| Formula | Space group | Method | Maximum local magnetic moment [Bohr magnetons] | μ$_{0M}$ [T] | Magnitude of the spin polarisation of the Fermi-level density of states [%] | FM stabilisation energy against the most favourable competing order [meV per magnetic atom] |
|---|---|---|---|---|---|---|
| RaNiI$_6$ | #166 | r²SCAN+rVV10 | 0.82 | 0.01 | 44 | 7 |